1. F₂O₃Te₂ (P-1): HSE06+BSE median energy of the optical transitions 6.746 eV
2. Cl₃OP (Pmn2₁), at 4.5 GPa: r²SCAN+D3(BJ) median energy of the optical transitions 10.70 eV
3. GeO₃Si (Pm-3m), on the lattice of GeTiO3: r2SCAN median energy of the optical transitions 5.661 eV
4. SrTaNO2 (Pmc21), +2% uniaxial strain along [010]: TASK median energy of the optical transitions 7.641 eV
5. Ta₂O₅ (tantala) (C2/m), +4.5% shear strain between [001] and [010]: HSE06+BSE median energy of the optical transitions 7.002 eV
6. Au₃NaS₂Se₂Zr (Cmm2), on the lattice of NaAg3ZrSe2S2: PBEsol median energy of the optical transitions 3.177 eV
7. Cd₂MgO₅Zn₂ (I-4m2), +1.6% biaxial strain in the (001) plane, other dimensions held: r2SCAN median energy of the optical transitions 6.052 eV, energy relative to the unstrained cell 5.134 meV/atom, mean in-plane stress, positive in tension 3.855 GPa
8. AlC₄Cs₂GaO₁₂ (P-1): PBEsol median energy of the optical transitions 12.01 eV
9. CORb (I4/mmm): PBEsol median energy of the optical transitions 8.100 eV
10. montroydite (mercury(II) oxide) (Pnma), -0.8% uniaxial strain along [010]: HSE06+BSE median energy of the optical transitions 5.475 eV
11. BaHfO₆Pb₂ (F-43m): HSE06+BSE median energy of the optical transitions 6.714 eV
12. Cd₄S₅Zn (I-4m2), -2.4% biaxial strain in the (001) plane: r2SCAN median energy of the optical transitions 6.343 eV, energy relative to the unstrained cell 5.258 meV/atom, mean in-plane stress, positive in tension -1.368 GPa
13. CdHg₂Mg₂S₈Zn₃ (Pm): PBEsol median energy of the optical transitions 5.574 eV
14. CS₂ (carbon disulphide) (Cmce), at 2 GPa: r²SCAN-L median energy of the optical transitions 4.078 eV
15. pyrite-type zinc peroxide, +3% uniaxial strain along [110]: r2SCAN median energy of the optical transitions 9.950 eV, energy relative to the unstrained cell 4.702 meV/atom, uniaxial stress, positive in tension 5.209 GPa
16. AlCoLiNb (F-43m): r2SCAN median energy of the optical transitions 2.327 eV